Calculated properties

## (101)-oriented alpha-cristobalite SiO2 with 4.9 Q3 Si-OH surface sites per nm², band of the Hf-O stretch of O bonded to C and Hf (mixed with the rock of CH3 bonded to C; skeletal bend at CH bonded to two C and O; 2 modes per cell) at the reacting site after the step O-H* + Hf(OiPr)4 → O-Hf(OiPr)3* + iPrOH, simulation cell of 1.6 nm²
PBEsol results
remark: another conformer than in r2SCAN+rVV10; the product may have lower forms
mean length of the stretching bonds: 2.010 Å

## otherwise bare Si(001)-2×1, band of the antisymmetric Ge-Si stretch of SiH bonded to two Ge and Si (mixed with the motion of the slab's own bonds; one mode per cell) at the reacting site after the step SiH2* → SiH* + H* (bridging neighbouring atoms of two dimers in one row (Ge and Ge)), simulation cell of 2.4 nm²
rev-vdW-DF2 results
remark: the product may have lower forms
mean length of the stretching bonds: 2.421 Å